First-principles data

[HSE06+D3] O3-NiO2, ultrathin sheet, 4L: E_vac − E_CBM = 6.9 eV
[HSE] TaWO4 in Pmn21, (100) surface, 8.3 Å film: E_vac − E_F = 3.3 eV
[BEEF-vdW] tetragonal FePt5Zn4(101) surface in P4/mmm, no. 123, t_film = 11.1 Å: magnetic moment per atom = 0.4 μ_B/atom
[r²SCAN] rhombohedral Hf2GaN in R-3m, no. 166: lattice parameter a = 3.201 Å, c = 20.78 Å, mass density = 11.90 g/cm3, mean nearest-neighbour distance = 2.398 Å, shortest interatomic distance = 2.241 Å
[PET-MAD-S 1.6 (machine-learned potential)] orthorhombic TiSiC2 in Pmc21, no. 26 (remark: doubtful: the cell is unstable against strain in DFT): bulk modulus K = 148 GPa
[HISS] tetragonal VFe2Zn3 in P4/mmm, no. 123 (remark: doubtful: the cell isn't fully relaxed): density of electronic states g(E) within roughly 0.4 eV on either side of the Fermi level = 0.356 states/eV per atom, near-E_F spin polarization = -31.68 %, maximum local spin moment = 3.289 μB
[r²SCAN] cubic SrCaSn in F-43m, no. 216: ΔE_f = -0.7 eV/atom
[GGA-PBEsol] monoclinic ordered Ga0.5Al0.5Sb0.5P0.5 in Pm, no. 6: mass density = 4.259 g/cm3, mean nearest-neighbour distance = 2.462 Å, lattice parameter a = 7.104 Å, lattice parameter b = 4.094 Å, c = 13.57 Å, β angle of the conventional unit cell = 99.83 degrees
[r²SCAN] MgV2HfO6 in R3, neutral V vacancy (site 1 of 2), 40-atom cell: total spin magnetic moment of the cell = 11 μB, maximum local spin moment = 1.599 μB
[DFT-LDA] orthorhombic SrHN(001) surface in Cmcm, no. 63, t_film = 13.6 Å: E_vac − E_VBM = 3.0 eV
[r2SCAN+SOC] hexagonal Hf6PtSe2(10-10) surface in P-62m, no. 189, t_film = 6.4 Å: density of electronic states g(E) within roughly 0.2 eV on either side of the Fermi level = 0.951 states/eV per atom
[vdW-DF3-opt2] trigonal K2NaAg3C6N6 in P-31m, no. 162: computed largest energy gap near the Fermi level = 2.526 eV, computed electronic gap between occupied and empty levels = 2.526 eV